Calculated properties

[r2SCAN+U] V(PO₄)Cl [C2/c, #15]: magnetization M = 0.0 Bohr magnetons per atom
[r2SCAN] Ni₅CoS₈ [F4̄3m, #216]: magnetization M = 0.0 Bohr magnetons per atom
[r2SCAN] KNa₄Pd₃F₁₂ [Im3̄, #204]: magnetization M = 0.1 Bohr magnetons per atom
[r2SCAN] Y₂Co₃Ru [P6₃/mmc, #194]: magnetization M = 0.0 Bohr magnetons per atom
[r2SCAN] YFeCo [P6̄m2, #187]: magnetization M = 0.0 Bohr magnetons per atom
[r2SCAN] Nb₅VW₂ [I4/mmm, #139]: magnetization M = 0.0 Bohr magnetons per atom
[r2SCAN] CaCu5-type ThNi₅: magnetization M = 0.2 Bohr magnetons per atom
[r2SCAN+rVV10] Na2Pb3NpSe6 [C2/m]: magnetization M = 0.0 Bohr magnetons per atom
[r2SCAN] Ni2RhGe [P21]: magnetization M = 0.0 Bohr magnetons per atom
[r2SCAN+U] ZnNiPtO4 [Imma]: magnetization M = 0.0 Bohr magnetons per atom
[r2SCAN] BaSrPuN₃ [C2/c, #15]: magnetization M = 0.5 Bohr magnetons per atom
[r2SCAN] Sr₂NbO₄ [I4/mmm, #139]: magnetization M = 0.0 Bohr magnetons per atom